## Au₃PdPt₈ [C2/m, No. 12]
MACE-MPA-0 (machine-learned potential) results
K_0: 200 GPa

## CoSn₂ [Fm3̄m, No. 225]
r2SCAN results
K_0: 102 GPa

## Ba₂NbS₂Se₂ [I4/mmm, No. 139]
PBEsol results
K_0: 64 GPa

## Cs₃H₄KS₄ [R3m, No. 160]
PBEsol results
K_0: 12 GPa

## V6RuPd [Pm-3]
SevenNet-0 (machine-learned potential) results
K_0: 201 GPa

## BeCdSe₅Zn₃ [Imm2, No. 44]
PBEsol results
K_0: 65 GPa

## YWN3 [Pm]
PET-MAD-S 1.6 (machine-learned potential) results
K_0: 118 GPa

## IrO₁₂Sm₆ [R3̄, No. 148]
SevenNet-0 (machine-learned potential) results
K_0: 121 GPa

## MgPdPt₆ [Fm3̄m, No. 225]
LDA results
K_0: 261 GPa

## Br₆Ca₂Cd [C2/m, No. 12]
SevenNet-l3i5+D3(BJ) (machine-learned potential) results
K_0: 15 GPa

## YGaN2 [P2/m]
PET-MAD-S 1.6 (machine-learned potential) results
K_0: 175 GPa

## Lu6TeS12 [R-3]
PET-OMat-S (machine-learned potential) results
K_0: 68 GPa

## Co₃Ni₂Pt₃ [Fmmm, No. 69]
EAM (force field) results
K_0: 208 GPa

## Ag₂CuIr₃Sc₆ [Immm, No. 71]
PET-OMat-S (machine-learned potential) results
K_0: 120 GPa

## CMo₂NTa₂ [Pm, No. 6]
PBEsol results
K_0: 282 GPa

## Cd₂Pb₄SSe₅ [C2/m, No. 12]
PBEsol results
remark: doubtful: it relaxed to a cell whose proportions differ from the given one's by over 8%
K_0: 58 GPa

## As₄Cd₂PbSn [I4̄2m, No. 121]
PET-MAD-S 1.6 (machine-learned potential) results
K_0: 52 GPa

## CaLa₂O₄ [Fd3̄m, No. 227]
SevenNet-l3i5+D3(BJ) (machine-learned potential) results
K_0: 95 GPa

## Br₁₂Cs₃Pb₄Rb [Pm, No. 6]
MACE-MPA-0 (machine-learned potential) results
K_0: 11 GPa

## Ca2Rh3Ni [R-3m]
PBEsol results
K_0: 133 GPa

## NNi₃Pt [Pm3̄m, No. 221]
MACE-MPA-0 (machine-learned potential) results
K_0: 219 GPa

## LiBeZrAu [F-43m]
PBEsol results
K_0: 120 GPa

## CaCdCs₂P₂ [P4̄m2, No. 115]
N12 results
K_0: 19 GPa

## Al₃As₂BP₂ [Fmm2, No. 42]
HISS results
K_0: 102 GPa

## Bi₂KNbO₆ [C2/m, No. 12]
PBEsol results
K_0: 57 GPa

## BaScZn4 [Pmmm]
PET-OMat-S (machine-learned potential) results
K_0: 43 GPa

## Zn4Pt2GaSi [P-6m2]
PBEsol results
K_0: 143 GPa

## MgSe₃TeZn₃ [Amm2, No. 38]
PBEsol results
K_0: 56 GPa

## Ge₃S₂Sn₂Te₃ [Cm, No. 8]
PBEsol results
K_0: 43 GPa

## BiCaSn₂ [P4/mmm, No. 123]
MACE-MPA-0 (machine-learned potential) results
K_0: 39 GPa

## NbO₄Tl [P2/c, No. 13]
HSE12s+SOC results
K_0: 169 GPa

## GeH₆Rb₂Si [Pm, No. 6]
PBEsol results
K_0: 13 GPa